Simulation summary

Task: estimate the HSE result for sodium aluminum iodide (I-4, #82).
Answer: E$_{f}$ -1.11 eV per atom

Task: estimate the r²SCAN result for Co4InO8 (F-43m).
Answer: E$_{f}$ -1.32 eV per atom

Q: What does GGA-PBEsol give for KRbGeI$_{4}$ (Cmcm, #63) (remark: doubtful: it relaxed to a cell whose proportions differ from the given one's by over 8%)?
A: The E$_{f}$ is -1.15 eV per atom.

Task: estimate the OFR2 result for MoRu$_{3}$Al$_{2}$ (Cmmm, #65).
Answer: E$_{f}$ -0.50 eV per atom